Calculated properties

the FeGeTa(11-20) surface in P6$_{3}$mc (6.1 Å thin film) was studied in HSE06, where its density of states N(E) averaged over approximately E$_{F}$ ± 0.2 eV equals 0.395 states/eV per atom, its spin polarisation of the electronic states near the Fermi level equals -28.60 % and its largest local magnetic moment (spin contribution) equals 3.097 μB. AgInSn$_{2}$ in P4/mmm was studied in MACE-MPA-0 (machine-learned potential), where its formation energy equals 0.0 eV atom⁻¹. Pb substituting for Si in Y2Pt4Ga3Si in P-4m2 (1 in 4) was studied in optB88-vdW (remark: doubtful: it includes the strain energy of another functional's geometry), where its substitutional energy equals 1.9 eV. Within r2SCAN+SOC, the CaLaSe$_{2}$(001) surface in I4$_{1}$/amd (17.8 Å thin film) (remark: doubtful: the k-mesh, or the interpolation on it, may be too coarse) is found to have a density of states N(E) averaged over approximately E$_{F}$ ± 0.2 eV of 0.340 states/eV per atom. Within PET-OMat-S (machine-learned potential), a neutral carbon vacancy (V$_\text{C}$) (next to 2 Mo, 2 Ta and 2 W) in C$_{3}$Mo$_{3}$TaW$_{2}$ in Cm (27-atom supercell, elemental reference states) is found to have an E$_{f}$ of 1.3 eV. Within PET-OMat-S (machine-learned potential), FeNi$_{6}$Pt$_{5}$ in Immm is found to have a bulk modulus of 181 GPa. Within r2SCAN+rVV10, substitutional barium on the potassium site (Ba$_\text{K}$) (6-fold site) in K$_{4}$P$_{2}$Pt in R-3m (substitution level 1/16) is found to have a substitutional energy of -1.4 eV. Within HSE06, Sb substituting for Po in La2PoH4 in R-3m (1 in 4) is found to have a computed max. energy gap near E$_{F}$ of 1.435 eV and a computed E$_{gap}$ (HOMO-LUMO) of 0.000 eV. Within SG4, the (010) surface of MgZn4Se4Te in Imm2 (4.1 Å film) is found to have an E$_{vac}$ − E$_{CBM}$ of 3.3 eV. The (100) surface of Fr2AsOF5 in I4mm (12.7 Å film) was studied in TASK, where its E$_{vac}$ − E$_{CBM}$ equals 0.7 eV. Within PBEsol, AgBa$_{4}$Li$_{3}$Pd$_{4}$Zn$_{4}$ in R3m is found to have an average volume per atom of 24 Å3/atom. A (11-20)-oriented slab of Au$_{3}$Pt (~7 Å slab cut parallel to {110} of the cubic parent structure, with Ni occupying the outermost Au sites) was studied in r²SCAN, where its density of states N(E) averaged over approximately E$_{F}$ ± 0.2 eV equals 0.619 states/eV per atom, its spin polarisation of the electronic states near the Fermi level equals -40.17 % and its largest local magnetic moment (spin contribution) equals 1.010 μB.